Computed values

We ran HSE06 hybrid DFT on the (110) surface plane of magnesium sulphate (I4_1/amd, tetragonal) (t_film = 9.3 Å) and found that its E_vac − E_VBM is 9.2 eV.

When the (10-10) surface plane of MgAgCl3 (P-31m, trigonal) (t_film = 17.0 Å) is calculated with DFT (PBEsol), the E_vac − E_VBM is 7.1 eV.

When the (100) surface of Cs2PtF4Cl2 (I4/mmm) (7.0 Å film) is calculated with DFT (PBEsol), the E_vac − E_VBM is 6.7 eV.

We ran DFT (PBEsol) on the (100) surface plane of AgSbS (Pnma, orthorhombic) (t_film = 12.3 Å) and found that its E_vac − E_VBM is 4.7 eV.

When the (11-20) surface plane of La2RuAlO6 (R-3, rhombohedral) (t_film = 11.1 Å) is calculated with r2SCAN meta-GGA, the E_vac − E_VBM is 4.3 eV.

When the (100) surface plane of InAlO3 (Pnma, orthorhombic) (t_film = 10.5 Å) is calculated with DFT (PBEsol), the E_vac − E_VBM is 6.8 eV.

When the (11-20) surface plane of BeZnTe2 (P3m1, trigonal) (t_film = 8.2 Å) is calculated with HLE17, the E_vac − E_VBM is 6.7 eV.

We ran AM05 on the (010) surface plane of Rb3LaCl6 (C2/m, monoclinic) (t_film = 16.0 Å) and found that its E_vac − E_VBM is 6.5 eV.

We ran r2SCAN meta-GGA on the (100) surface plane of Hg3Zn2Te5 (Imm2, orthorhombic) (t_film = 8.9 Å) and found that its E_vac − E_VBM is 5.2 eV.

We ran SCAN on the (11-20) surface of InGaAlAs3 (P3m1) (6.2 Å film) and found that its E_vac − E_VBM is 5.3 eV.

We ran vdW-DF-C09 on the (100) surface plane of LaCuS2 (Pnma, orthorhombic) (t_film = 7.2 Å) and found that its E_vac − E_VBM is 5.0 eV.

We ran DFT (PBEsol) on the (100) surface plane of GaAl2N3 (C2/m, monoclinic) (t_film = 12.3 Å) and found that its E_vac − E_VBM is 4.7 eV.